Compound & Symmetry & System & Method & Remark & Result \\
\hline
YNiGe3 & Cmmm & - & GGA-PBEsol & - & energy of formation -0.7 eV per atom \\
tetragonal KLaIrO₄ & I4mm & +1.5% isotropic strain within the (110) plane & RPBE & - & density of states within about 0.2 eV of the Fermi level 0.535 states/eV per atom \\
tetragonal Li₂PbSb₂O₇ & I4/mmm & - & r²SCAN & - & energy of formation -1.7 eV per atom \\
tetragonal Mo₃Fe₃Ga₂C₂ & P4̄m2 & - & r²SCAN & doubtful: it includes the strain energy of another functional's geometry & energy of formation 0.1 eV per atom \\